With hybrid DFT (HSE06), we obtain for N on O's site near the interface of amorphous Al2O3 on amorphous In3GaZn2O8 (5.3 Å into the amorphous Al2O3 from interface 1, at a site bonded to 4 Al) (remark: one site in one model) a net spin moment (charge state 0) of 1 μB, a length of the N atom's shortest bond, to Al (charge state 0) of 1.872 Å, an intrinsic atomic orbital (IAO) charge of the N atom (charge state 0) of -0.77 e and a largest Hirshfeld spin of one atom, on N (charge state 0) of 0.71 μB. With RPBE-D3(0) on r²SCAN+rVV10 geometries, we obtain for a single boron atom on a pristine suspended single-layer 1H-MoS2 membrane (at the TS for diffusion through the layer) (remark: the top may be in a higher spin state; the top is a crossing of two spin states, not a saddle) a net spin moment of 1 μB. With hybrid DFT (HSE06), we obtain for an N dangling bond (backed by two Ga and one Al) with added F near the interface of Si3N4 on the polar faces of Al0.25Ga0.75N (1.0 Å into the Al0.25Ga0.75N from interface 2, the N face, (000-1), of Al0.25Ga0.75N against Si3N4) (remark: one site in one model; the passivant doesn't stay bonded at the defect; the defect moves or rebonds away from this site; its depth differs with its charge) a net spin moment (charge state -1) of 1 μB, a length of the F atom's shortest bond, to Si (charge state -1) of 1.663 Å, an intrinsic atomic orbital (IAO) charge of the F atom (charge state -1) of -0.55 e and a largest Hirshfeld spin of one atom, on N (charge state -1) of 0.64 μB. Calculations on C on O's site with added F near the interface of amorphous Al2O3 on amorphous InGaZnO4 (6.3 Å into the amorphous InGaZnO4 from interface 2) with hybrid DFT (HSE06) (remark: one site in one model; its depth differs with its charge) yield a net spin moment (charge state +5) of 0.00 μB. With hybrid DFT (HSE06), we obtain for an In dangling bond (backed by two P and one O) with added OH near the interface of HfO2 on In-terminated InP(001) (InP side of interface 2 with HfO2 (lower InP(001) face, cation-terminated), distance 1.0 Å) (remark: one site in one model; the passivant also bonds to other atoms; its depth differs with its charge) a net spin moment (charge state 0) of 0.00 μB. Calculations on a Ge vacancy near the interface of HfO2/SiO2 on Si0.75Ge0.25(001) strained to Si (4.5 Å into the Si0.75Ge0.25 from interface 4, the lower (001) face of Si0.75Ge0.25 against SiO2, at a site bonded to 1 Ge + 3 Si) with hybrid DFT (HSE06) (remark: one site in one model) yield a net spin moment (charge state -1) of 1 μB, a shortest distance across the vacancy, Si-Si (charge state -1) of 3.00 Å and a largest Hirshfeld spin of one atom, on Si (charge state -1) of 0.23 μB. Calculations on interstitial potassium near the Si4O5N2/Si(001) heterointerface (0.3 Å into the Si from interface 2, bonded to 1 H + 2 N + 6 O at charge +1, bonded to 1 H + 2 N + 2 O + 2 Si at charge -1) with hybrid DFT (HSE06) (remark: one site in one model) yield a net spin moment (charge state 0) of 1 μB, a length of the K atom's shortest bond, to O (charge state 0) of 2.569 Å, an intrinsic atomic orbital (IAO) charge of the K atom (charge state 0) of 0.84 e and a largest Hirshfeld spin of one atom, on Si (charge state 0) of 0.42 μB. With hybrid DFT (HSE06), we obtain for V_In near the Al2O3/In-terminated InP(001) interface (9.4 Å into the InP from interface 2, the lower cation-terminated (001) face of InP against Al2O3, at a site bonded to 4 P) (remark: one site in one model) a net spin moment (charge state -2) of 1 μB, a shortest distance across the vacancy, P-P (charge state -2) of 3.67 Å and a largest Hirshfeld spin of one atom, on P (charge state -2) of 0.66 μB. With hybrid DFT (HSE06), we obtain for V_Si near the Si3N4/Si(111) interface (d = 4.6 Å into Si from interface 1, 4 bonded Si neighbours) (remark: one site in one model) a net spin moment (charge state 0) of 0.00 μB and a shortest distance across the vacancy, Si-Si (charge state 0) of 2.79 Å. With hybrid DFT (HSE06), we obtain for an O dangling bond (backed by one Si) with Cl in place of the O near the interface of SiO2 on Si0.5Ge0.5(001) strained to Si (at a depth of 5.5 Å in amorphous SiO2 from interface 1) (remark: one site in one model) a net spin moment (charge state 0) of 0.00 μB, a length of the Cl atom's shortest bond, to Si (charge state 0) of 2.029 Å and an intrinsic atomic orbital (IAO) charge of the Cl atom (charge state 0) of -0.31 e. Calculations on Cu_i near the SiO2/Si(001) interface in model 2 (2.7 Å into the Si from interface 1, bonded to 1 O + 6 Si at charge +1, bonded to 1 O + 1 Si at charge -1) with hybrid DFT (HSE06) (remark: one site in one model) yield a net spin moment (charge state +1) of 0.00 μB, a length of the Cu atom's shortest bond, to Si (charge state +1) of 2.383 Å and an intrinsic atomic orbital (IAO) charge of the Cu atom (charge state +1) of 0.77 e. Calculations on a Ga vacancy near the interface between HfO2 and GaN(0001) (d = 4.2 Å from interface 2 into GaN, (000-1) N-face of GaN abutting HfO2, NN: 4 N) with hybrid DFT (HSE06) (remark: one site in one model; the defect moves or rebonds away from this site) yield a net spin moment (charge state +2) of 1 μB, a shortest distance across the vacancy, N-N (charge state +2) of 1.42 Å and a largest Hirshfeld spin of one atom, on N (charge state +2) of 0.58 μB.